DFT results

formula & system & functional & remark & result \\
\hline
free-standing ZrO$_{2}$ slab (parent phase: polar orthorhombic Pca21, orientation: (010), cation layers: 6) & polar axis c, 2×1 cell, bare, doped with 2 Y for Zr and 1 O vacancy per 54 Å² cell, dopants in the second cation layer & LDA on r2SCAN+rVV10 geometries & not checked against measurements; the doped film is only metastable & solution energy (taking up bixbyite Y2O3 and giving off monoclinic ZrO2) -0.038 eV per Y; change on doping in the vacuum-level step (face near the dopants minus far face) 0.28 eV \\
free-standing (111)-cut slab of CaF₂-type CeO$_{2}$ (Fm-3m) containing 6 cation planes & 1×2 cell, bare, doped with 2 Y for Ce and 1 O vacancy per 102 Å² cell, dopants in the outermost cation layer & r2SCAN+rVV10 & not checked against measurements & solution energy (taking up bixbyite Y2O3 and giving off fluorite CeO2) 0.292 eV per Y; change on doping in the vacuum-level step (face near the dopants minus far face) -0.31 eV \\
free-standing (001) slab of monoclinic (P21/c) Hf$_{0.5}$Zr$_{0.5}$O$_{2}$ with 6 cation layers & Hf and Zr in alternate planes, 2×1 cell, bare, doped with 1 Y for Hf and 1 interstitial H per 53 Å² cell, dopants in the outermost cation layer at the face with the lower vacuum level before doping & r2SCAN+rVV10 & not checked against measurements & solution energy (taking up bixbyite Y2O3 and H2O and giving off monoclinic HfO2) -1.739 eV per Y; change on doping in the vacuum-level step (face with the higher vacuum level before doping minus face with the lower vacuum level before doping) 0.73 eV \\